Computed values

- Ba3Au2In [P4/mmm]: r²SCAN shortest Ba–Au bond length 3.46 angstrom, shortest Ba–In bond length 3.67 angstrom
- CoFe4Nb [#216]: r²SCAN Fe–Fe nearest-neighbor distance 2.37 angstrom, shortest Fe–Co bond length 2.78 angstrom, shortest Nb–Fe bond length 2.78 angstrom